rev-vdW-DF2//r²SCAN+rVV10 predicts that the reaction O-[C3H9Si]* + Ru(dmpd)2 → O-Ru(dmpd)* + [C3H9Si]dmpd (Ru(dmpd)2 = bis(2,4-dimethylpentadienyl)ruthenium) at a full inhibitor layer of (dimethylamino)trimethylsilane (bound by SiMe3(NMe2) + H* → SiC3H9* + C2H7N; 2.8 per nm²), less one molecule per cell, on amorphous SiO2 with 4.1 OH per nm² (1.45 nm² cell) (remark: not checked against measurements; from a constrained structure, not a true saddle; one patch of a glass that a learned potential made; the slab has a lower form) has an energy of the transition state with respect to the separated reactants of 2.21 eV and an activation barrier relative to the adsorbed state of 2.89 eV.